Q: What does RPBE//rev-vdW-DF2 give for Al(CH3)ClF on the Al/Rh-terminated (110) surface of RhAl (remark: the same calculation in rev-vdW-DF2 missed its lab check; some starts fell apart, so it may be short-lived)?
A: The adsorption energy (negative if bound) is -0.99 eV and the formation energy (against Al(s), CH4(g), HCl(g), HF(g) and H2(g)) is -2.64 eV.

Q: What does HSE06 give for the Cr_i–Ge_Si center in diamond cubic Si (charge +1, spin 5/2, about C2v symmetry, nucleus: Ge with 4 Si at 2.39 to 2.47 Å and 1 Cr at 2.78 Å, part of the defect, 2.78 Å from the atom with the most spin) (remark: the isotropic part lacks core polarization)?
A: The principal ⁷³Ge hyperfine value (smallest in size) is 0.41 MHz, the principal ⁷³Ge hyperfine value (middle in size) is 1.05 MHz and the principal ⁷³Ge hyperfine value (largest in size) is -1.38 MHz.

Q: What does r²SCAN+rVV10 give for the reaction [C2H2N3]H* + Hf(NMe2)4 → [C2H2N3]Hf(NMe2)3* + HNMe2 (Hf(NMe2)4 = tetrakis(dimethylamido)hafnium) at a full inhibitor layer of 1,2,4-triazole (bound by triazole → C2H3N3*; 3.8 per nm²), less one molecule per cell, on clean Ru(0001) (slab cell with a surface area of 1.57 nm²) (remark: not checked against measurements; the separated products may be too high)?
A: The reaction energy (from the separated reactants to the separated products) is -1.92 eV.

Q: What does ωB97M-V without VV10//ωB97X-D3(BJ) give for gaseous Al(allyl)3 (name: tris(allyl)aluminium)?
A: The dipole moment is 0.32 D.

Task: estimate the PBE0-D3(BJ) on r²SCAN+rVV10 geometries result for the reaction Si-C + HF → Si-F + H-C of one molecule with one Si-C bond in OSG (SiCOH) with a Si-CH2-Si to Si-O-Si ratio of 1:3 (Si32C16O48H32 cell) (single typical site: bond length 1.86 Å, Si under attack with 2 O and 2 C neighbors, departing C with 2 H and 2 Si neighbors and angles to the bond of 108°, 110° and 118°) (remark: not checked against measurements; the glass is a bond-switching model).
Answer: energy of the molecule beside the bond before it reacts (relative to the free gas and the empty glass) -0.47 eV

Q: What does PBEsol on HSE06 geometries give for a Si dangling bond (backed by three C) (charge +1; 1.1 Å into the 4H-SiC from the interface at the Si face (0001) of 4H-SiC; nearest its centre are Si at 0.0 Å, C at 1.8 Å and C at 1.8 Å) in a stack of nitrogen-containing SiO2 on the ±(0001) surfaces of 4H-SiC (remark: atoms' shifts narrowly missed their lab check; one small model of the interface)?
A: The initial-state Si 2p binding-energy shift caused by the defect (one atom 0.0 Å from the defect's centre) is 1.71 eV, the initial-state C 1s binding-energy shift caused by the defect (mean over 2 atoms 1.8 Å from the defect's centre, the lower in value of 2 sorts there) is 0.96 eV, the initial-state C 1s binding-energy shift caused by the defect (one atom 1.8 Å from the defect's centre, the higher in value of 2 sorts there) is 1.05 eV, the initial-state Si 2p binding-energy shift caused by the defect (one atom 2.8 Å from the defect's centre) is 0.73 eV, the initial-state Si 2p binding-energy shift caused by the defect (mean over 2 atoms 2.9 Å from the defect's centre) is 0.68 eV and the initial-state Si 2p binding-energy shift caused by the defect (mean over 5 atoms 3.1 Å from the defect's centre) is 0.52 eV.

Q: What does optB88-vdW//rev-vdW-DF2 give for the elementary step cyclo[CH2CH2CH2CH2CH2CH2CH2CH2]* → cyclo[CH2CH2CH2CH2CH2CH2CH2CH]* + H* on the Rh(111) surface (remark: not checked against measurements)?
A: The reaction energy (each species adsorbed separately) is 0.23 eV.

Q: What does r2SCAN give for the Mn_Ge defect in zinc-blende GeSi?
A: The distance from the Mn atom to its nearest neighbour, Si (charge -2) is 2.35 Å and the displacement of the Mn atom from the lattice site (charge -2) is 0.14 Å.

Q: What does r²SCAN+rVV10 give for Zn-Ti co-doped wurtzite Al0.67Sc0.33N with 4.17% Zn and 4.17% Ti on the cation sites (0 GPa, Al28Sc16Ti2Zn2N48 quasirandom supercell, single configuration)?
A: The effective coordination number of Al is 4.0, the mean bond length of Al is 1.906 Å, the effective coordination number of Sc is 4.0, the mean bond length of Sc is 2.075 Å, the effective coordination number of Ti is 3.9 and the mean bond length of Ti is 1.936 Å.

Task: estimate the ωB97M-V/C-PCM//B3LYP-D4 result for the process HF + Si(OH)3(SiH2OH) → SiH2F(OH) + SiH(OH)3 in the aqueous phase (in pure water, 1 M undissociated molecules, continuum solvation only) (remark: checked against only a few measurements).
Answer: Gibbs energy of reaction at 25 °C -169.9 kJ/mol

Q: What does HSE06 (partly with r²SCAN force constants) + T-matrix and Boltzmann transport give for the C_Al defect in cubic AlSb (+1 charge state, 1 × 10²⁰ defects per cm³, excluding phonon scattering by free carriers) (remark: the same calculation in r2SCAN missed its lab check on dopants that give free carriers; the defect's scattering is probably a little low)?
A: The reduction of the lattice thermal conductivity at 300 K is 53 % and the added thermal resistivity at 300 K is 16 m K/kW.

Task: estimate the PBEsol result for ZrO2 in space group Pca2₁ (No. 29) (film constrained in plane to the (111) net of the polar phase, biaxially strained by +2%, in its own energetically favored orientation) (remark: not checked against measurements).
Answer: shortest edge of the pseudocubic cell 5.090 Å, middle edge of the pseudocubic cell 5.101 Å and longest edge of the pseudocubic cell 5.305 Å

Task: estimate the ωB97M-V/SMD//B3LYP-D4 result for the aqueous cleavage of the Si-Sb bond of SiH2(OH)-SbH2 (a cluster model of antimony-doped silicon) by HF2⁻ (with 3 extra explicit water molecules and 1 M etchant, via an associative route) (remark: this method missed its lab check).
Answer: electronic energy of the reactant complex relative to the separated reactants -41.7 kJ/mol, electronic energy of the first intermediate relative to the separated reactants (adduct) -27.5 kJ/mol, electronic energy of the second transition state relative to the separated reactants (Si-Sb breaks and H transfer) -31.2 kJ/mol, electronic energy of the second intermediate relative to the separated reactants (with the bond broken and a new group on the center) -44.5 kJ/mol, electronic energy of the third transition state relative to the separated reactants (H transfer) -20.9 kJ/mol and electronic energy of the product complex relative to the separated reactants -136.4 kJ/mol

Task: estimate the harmonic transition-state theory on RPBE//rev-vdW-DF2 result for the reaction SiCl3N(CH3)2* → N(CH3)2* + SiCl3* on Si-terminated TaSi2(10-12).
Answer: log10 of the backward rate constant in s⁻¹ (300 °C, per site at unit coverages) -6.1 and log10 of the reaction probability per collision from the gas (300 °C) -23.5

Task: estimate the r2SCAN result for a Zn atom (bonded to 4 O; 2.14 Å from the defect) at an O vacancy (charge +2; the missing O was bonded to 1 In, 1 Ga and 1 Zn; nearest metals In at 1.8 Å, Zn at 2.1 Å, Ga at 2.5 Å, Zn at 2.8 Å and Zn at 3.1 Å) in InGaZnO4 (amorphous, low density, 5.24 g/cm³) (remark: such values missed their lab check; a learned potential made the glass; includes a lasting rearrangement of the glass).
Answer: quadrupole coupling C_Q of ⁶⁷Zn 36.6 MHz and field-gradient asymmetry η 0.45

Q: What does ωB97M-V/SMD//B3LYP-D4 give for the first transition state in the aqueous cleavage of the Si-O bond of Si(NHSiH3)(OSiH3)(OH)-OSiH3 (a cluster model of silicon oxynitride) by water (helped by H3PO4) (3 further explicit waters, etchant at 1 mol/L, associative path; at this point: Si-O forms)?
A: The Si-O Wiberg bond order (bond to the leaving group) is 0.75, the intrinsic atomic orbital charge on the central Si is 1.89 e, the intrinsic atomic orbital charge on the leaving O is -1.00 e and the Si-O Wiberg bond order (forming bond) is 0.19.

Task: estimate the ωB97X-D3(BJ) result for the complex of RuOF3 with CH3F produced in the gas-phase abstraction reaction between RuOF4 and CH3 (multiplicity = 2).
Answer: Ru-F distance (bond that the reaction breaks) 2.26 Å, Ru-F Mayer bond order (bond that the reaction breaks) 0.20, C-F distance (bond that the reaction forms) 1.43 Å and C-F Mayer bond order (bond that the reaction forms) 0.74

Task: estimate the r²SCAN+rVV10//rev-vdW-DF2 result for the surface reaction Ti(HCl)(NH)Cl_ads → Ti(NH)Cl_ads + HCl_ads at the N/Ti-terminated (100) surface of TiN (remark: the same calculation in rev-vdW-DF2 missed its lab check; freeing the products takes more than this barrier; a reactant or product has no intact minimum).
Answer: activation barrier from the adsorbed reactant 0.03 eV

Q: What does CCSD(T)//ωB97X-D3(BJ) give for the electron-induced loss of a singly charged bromine cation from gas-phase RhClBr leaving neutral RhCl and 2 free electrons (remark: not checked against measurements)?
A: The thermochemical threshold energy at 0 K is 14.31 eV.

Task: estimate the r2SCAN result for the O_i–Si_N center in beta-Si3N4 (charge state -1, at the N site coordinated by 3 Si at 1.73–1.74 Å) (remark: such values missed their lab check).
Answer: initial-state N 1s binding-energy shift from the perfect crystal (mean over 2 atoms 2.6 Å from the defect's centre) -1.06 eV, initial-state N 1s binding-energy shift from the perfect crystal (mean over 2 atoms 3.0 Å from the defect's centre) -0.41 eV, initial-state N 1s binding-energy shift from the perfect crystal (one atom 3.2 Å from the defect's centre) -0.90 eV, initial-state N 1s binding-energy shift from the perfect crystal (mean over 2 atoms 3.3 Å from the defect's centre, the lower in value of 2 sorts there) -0.52 eV, initial-state N 1s binding-energy shift from the perfect crystal (one atom 3.3 Å from the defect's centre, the higher in value of 2 sorts there) -0.36 eV and initial-state N 1s binding-energy shift from the perfect crystal (one atom 4.1 Å from the defect's centre) -0.96 eV

Task: estimate the TASK result for defect complex V_O + 2 F near the heterointerface of an amorphous HfO2 film on amorphous InGa3Zn2O8 (1.0 Å from interface 1 on the amorphous HfO2 side) (remark: one site in one model; shallow levels aren't counted).
Answer: stable charge across the gap of amorphous InGa3Zn2O8 0.00 e

Q: What does ωB97X-D3(BJ) give for the gas-phase reaction CoCp(CO)2 + C6H5OH → Co(OC6H5)(CO)2 + CpH (second reactant: a molecular model of a phenolic hydroxyl; surface modeled: an oxidised carbon mask, or a resist)?
A: The activation entropy at 298 K and 1 bar (from separated reactants, singlet path) is -179.8 J/(mol K) and the zero-point contribution to the activation enthalpy (from separated reactants, singlet path) is -12.5 kJ/mol.

Q: What does r2SCAN give for an O atom (bonded to 1 In and 3 Zn; 2.69 Å from the defect) at interstitial H (charge -1; as H on metal; nearest metals Zn at 1.7 Å, In at 1.9 Å, Zn at 2.5 Å, In at 2.9 Å and Zn at 3.2 Å) in In-Ga-Zn oxide (amorphous, 1:1:4 metal atomic ratio) (remark: not checked against measurements; a learned potential made the glass; usually not the lowest form at this charge; without the cell's charged background, about 0.2 eV higher per unit of positive charge; with the core hole its sign may differ)?
A: The initial-state O 1s binding-energy shift (relative to its element's mean in the defect-free film) is 0.15 eV and the initial-state O 1s binding-energy shift (relative to the same atom without the defect) is 0.20 eV.

Q: What does r²SCAN with semicore states give for an O atom (bonded to 2 In and 1 Zn at 2.00 to 2.11 Å) in In-Ga-Zn oxide (amorphous, 2:1:1 metal atomic ratio) (sample 1, generated by quenching, no defect introduced) (remark: such values missed their lab check; a learned potential made the glass; the sign means little, as η is near 1)?
A: The quadrupole coupling C_Q of ¹⁷O is -2.65 MHz.